First-principles data

Within r²SCAN ΔSCF on HSE06 geometries, an added Sb atom (bonded to 3 N at 2.06 to 2.18 Å; 6.6 Å into the amorphous Si3N4 from the interface) at a Si dangling bond (backed by three N) with Sb in place of the Si (charge 0; 6.6 Å into the amorphous Si3N4 from the interface) in a stack of SiO2/Si3N4 (remark: atoms' shifts narrowly missed their lab check; one small model of the interface) is found to have a difference of the Sb 3d binding energy from that of gaseous SbH3 (the solid's counted from the valence band maximum of amorphous Si3N4, and the gas's from the vacuum level) of -6.89 eV.